HSE06 gives RaTlO2Br in #99 a theoretical band gap of 0.00 eV.

r2SCANh predicts that AlYCl6 in #149 has a theoretical band gap of 5.77 eV.

r2SCAN+rVV10 gives Y3NCl6 in #2 a theoretical band gap of 4.02 eV.

an optimally tuned hybrid with spin-orbit coupling gives CoAgP2Se6 in #163 a theoretical band gap of 1.44 eV.

PBE gives defect chalcopyrite SnHg2Se4 a theoretical band gap of 0.26 eV.

HSE06 predicts that CsIrP2O8 in #12 has a theoretical band gap of 1.47 eV.

HSEsol predicts that RbTaSe3 in Cmc21 has a theoretical band gap of 0.24 eV.

r2SCANh gives NbLi2KO4 in #152 a theoretical band gap of 5.91 eV.

HSE06 predicts that PdIF in #7 has a theoretical band gap of 1.13 eV.

PBE gives KAlSn5 in Cmc21 a theoretical band gap of 0.00 eV.

HSE06 predicts that InSe in Pnnm has a theoretical band gap of 1.58 eV. Experimentally, InSe (γ (InSe-I)) has a band gap of 1.27 eV (298 K).

HSE06 gives TeI2 (tellurium diiodide) in #164 a theoretical band gap of 1.67 eV.

r²SCAN gives Ge3N4 (germanium(IV) nitride) in #194 a theoretical band gap of 1.44 eV.

HSE06 gives BaKAs in #194 a theoretical band gap of 1.11 eV.

r²SCAN predicts that Al3Hf2Li in #166 has a theoretical band gap of 0.00 eV.

r2SCAN+U gives InBiLu2O6 in #146 a theoretical band gap of 3.62 eV.